[vdW-DF-C09] CuO2F in C2221, -1% biaxial strain in the (001) plane: density of states within about 0.2 eV of the Fermi level = 0.223 states/eV per atom, energy relative to the unstrained cell = 0.876 meV/atom, mean in-plane stress, positive in tension = -1.396 GPa
[r²SCAN+SOC] LaDyCu2Si2 (lanthanum dysprosium copper silicide) in P-3m1 (remark: doubtful): density of states within about 0.2 eV of the Fermi level = 0.942 states/eV per atom
[rVV10] PtSn4 intermetallic in Ccce: density of states within about 0.2 eV of the Fermi level = 0.327 states/eV per atom
[BLYP] Mn2SbN in P-6m2 (remark: not the ground state): density of states within about 0.2 eV of the Fermi level = 1.065 states/eV per atom, mean Fermi velocity = 2.490 10⁵ m/s, spin polarisation near the Fermi level = -16.54 %, largest spin moment on one atom = 3.005 μB
[DFT-PBEsol] CdRuNi2C (cadmium ruthenium nickel carbide) in P4/mmm, +1.5% [100] uniaxial strain: density of states within about 0.2 eV of the Fermi level = 0.431 states/eV per atom, energy relative to the unstrained cell = 2.134 meV/atom, uniaxial stress, positive in tension = 3.746 GPa
[vdW-DF2] MnFe3PtNi3 intermetallic in Imm2, -1% equibiaxial strain in (001): density of states within about 0.2 eV of the Fermi level = 1.039 states/eV per atom, spin polarisation near the Fermi level = -2.57 %, largest spin moment on one atom = 2.793 μB
[LAK] AgCu2Cl4 (silver copper chloride) in P-42m, at 4 GPa (remark: doubtful: the average over energy may be far from the value at the Fermi level itself, and can even change the other way): density of states within about 0.2 eV of the Fermi level = 0.980 states/eV per atom
[vdW-DF-cx] ordered Mg3PdAl0.5Ga0.5 in Pmm2: density of states within about 0.2 eV of the Fermi level = 0.368 states/eV per atom
[DFT-PBEsol] Sc5Pt4Li in P4/mmm, -2.4% biaxial strain in the (001) plane: density of states within about 0.2 eV of the Fermi level = 0.836 states/eV per atom, mean in-plane stress, positive in tension = -2.606 GPa
[HISS] Hf5C4O in Immm: density of states within about 0.2 eV of the Fermi level = 0.133 states/eV per atom
[MS1] fluorite-type PtSn2 in Fm-3m, +0.75% biaxial strain in the (111) plane: density of states within about 0.2 eV of the Fermi level = 0.320 states/eV per atom, mean Fermi velocity = 9.001 10⁵ m/s, energy relative to the unstrained cell = 1.278 meV/atom, mean in-plane stress, positive in tension = 1.285 GPa
[DFT-HSE06] La6InGa in P-6m2: density of states within about 0.2 eV of the Fermi level = 0.922 states/eV per atom
[DFT-HSE06] Hf5Au intermetallic in C2/m: density of states within about 0.2 eV of the Fermi level = 0.904 states/eV per atom
[AM05] SnY4SbS2 in P2/m, -2.4% equibiaxial strain in (010): density of states within about 0.2 eV of the Fermi level = 0.322 states/eV per atom
[r²SCAN+D3(BJ)] Mg6SnAl intermetallic in P4/mmm, +0.5% equibiaxial strain in (100): density of states within about 0.2 eV of the Fermi level = 0.396 states/eV per atom
[r²SCAN+SOC] Pd7Al3 in C2/m, -1.6% biaxial strain in the (010) plane: density of states within about 0.2 eV of the Fermi level = 0.293 states/eV per atom
[DFT-PBEsol] La5Ag4Zn intermetallic in P4/mmm: density of states within about 0.2 eV of the Fermi level = 1.078 states/eV per atom
[DFT-HSE06] Hf2CSe MAX phase, +0.8% equibiaxial strain in (0001): density of states within about 0.2 eV of the Fermi level = 0.135 states/eV per atom
[r²SCAN+rVV10] Pt2PdFe3 intermetallic in P3m1: density of states within about 0.2 eV of the Fermi level = 0.755 states/eV per atom, spin polarisation near the Fermi level = -57.11 %, largest spin moment on one atom = 3.257 μB
[DFT-PBEsol] CsKMoBr6 (cesium potassium molybdenum bromide) in F-43m: density of states within about 0.2 eV of the Fermi level = 0.598 states/eV per atom, spin polarisation near the Fermi level = 100 %, shear modulus (Hill average) = 6.09 GPa, Young's modulus (Hill average) = 15.87 GPa, elastic constant C11 = 18.25 GPa, elastic constant C12 = 11.06 GPa
[DFT-PBEsol] scandium disilicide (ScSi2) in Cmcm, shear strain of +4.5% between the [010] and [100] directions: density of states within about 0.2 eV of the Fermi level = 0.373 states/eV per atom, energy relative to the unstrained cell = 8.696 meV/atom, shear stress = 3.792 GPa
[BEEF-vdW] Fe5Pt4Ni intermetallic in P4/mmm: density of states within about 0.2 eV of the Fermi level = 0.669 states/eV per atom, spin polarisation near the Fermi level = -46.51 %, largest spin moment on one atom = 2.862 μB
[AM05] CaCd intermetallic in Pnma: density of states within about 0.2 eV of the Fermi level = 0.835 states/eV per atom
[HSEsol] Co2MgSi (cobalt magnesium silicide) in Fm-3m: density of states within about 0.2 eV of the Fermi level = 0.200 states/eV per atom, mean Fermi velocity = 4.045 10⁵ m/s, shear modulus (Hill average) = 139.2 GPa, Young's modulus (Hill average) = 340.2 GPa, elastic constant C11 = 384.4 GPa, elastic constant C12 = 113.7 GPa
[r²SCAN-L] TiV5W2 intermetallic in I4/mmm: density of states within about 0.2 eV of the Fermi level = 1.544 states/eV per atom
[DFT-r2SCAN] Mo2AlN in P63/mmc, +2% biaxial strain in the (11-20) plane: density of states within about 0.2 eV of the Fermi level = 0.569 states/eV per atom, energy relative to the unstrained cell = 10.46 meV/atom, mean in-plane stress, positive in tension = 7.539 GPa
[r²SCAN+SOC] Y2TaNbSn2 in P-4m2: density of states within about 0.2 eV of the Fermi level = 0.965 states/eV per atom
[PBEsol+SOC] TiC in P-6m2: density of states within about 0.2 eV of the Fermi level = 0.216 states/eV per atom
[DFT-r2SCAN] TiMn4Al in F-43m, -4.5% biaxial strain in the (111) plane: density of states within about 0.2 eV of the Fermi level = 1.031 states/eV per atom, energy relative to the unstrained cell = 60.87 meV/atom, mean in-plane stress, positive in tension = -18.95 GPa
[PBEsol+D3(BJ)] AlSe2 (aluminum selenide) in P63/mmc (remark: doubtful): density of states within about 0.2 eV of the Fermi level = 0.361 states/eV per atom
[mBEEF] ZrTiMoPd intermetallic in P4mm: density of states within about 0.2 eV of the Fermi level = 0.624 states/eV per atom, mean Fermi velocity = 3.628 10⁵ m/s
[DFT-r2SCAN] Zr2FeRh intermetallic in Cmmm: density of states within about 0.2 eV of the Fermi level = 0.597 states/eV per atom, spin polarisation near the Fermi level = 25.76 %, largest spin moment on one atom = 1.810 μB